DFT results

formula  system  functional  remark  result
SiMeCl3 adsorbed on bare cubic TaN(100), distorted  coverage 0.65 per nm², intact  r2SCAN+rVV10  the thin slab distorts; the surface is metastable, as it has a lower form; at best metastable, as a reacted form is lower in r2SCAN+rVV10  shortest Cl(adsorbate)-Ta(surface) bond length 2.56 angstrom; shortest Si(adsorbate)-N(surface) bond length 1.74 angstrom; largest change in d(Si–Cl) from the free to the adsorbed molecule 0.325 angstrom; largest change in d(Si–C) from the free to the adsorbed molecule 0.021 angstrom; largest change in d(C–H) from the free to the adsorbed molecule 0.003 angstrom
BCl3 adsorbate on the clean (110) surface of tantalum  coverage 0.81 per nm², intact  rev-vdW-DF2  at best metastable, as a reacted form is lower in r2SCAN+rVV10  shortest Cl(adsorbate)-Ta(surface) bond length 2.55 angstrom